[HISS] BaSrHfS4 [Cmmm] (remark: doubtful: it includes the strain energy of another functional's geometry): energy relative to the I4mm order = 0.148 meV/atom
[PBEsol] K4Ca4AsP3 [Pmm2]: energy relative to the I4mm order = 0.067 meV/atom
[PET-OMAD-S (machine-learned potential)] Ru2ScZr2Mg [P4mm, tetragonal]: energy relative to the I4mm order = -8.701 meV/atom
[r²SCAN] GdCoPbSi2 [Aem2] (remark: doubtful: it includes the strain energy of another functional's geometry): energy relative to the I4mm order = -62.42 meV/atom
[SOGGA] PdMoWV [P4mm, tetragonal], ordering with P4mm symmetry, 43% of pairs unlike (remark: doubtful: it includes the strain energy of another functional's geometry): energy relative to the I4mm order = -32.46 meV/atom
[HSE06] Rb2I3BrF2 [Cmcm, orthorhombic], ordering with Amm2 symmetry, 50% of pairs unlike: energy relative to the I4mm order = -2.422 meV/atom
[r2SCAN-L] Co2Cr2VNb3 [Cmmm, orthorhombic] (remark: doubtful: it includes the strain energy of another functional's geometry): energy relative to the I4mm order = -25.94 meV/atom
[vdW-DF-C09] Sc4In3N7 [I4/mmm], I4/mmm order with 19% unlike pairs (remark: doubtful: it includes the strain energy of another functional's geometry): energy relative to the I4mm order = -18.57 meV/atom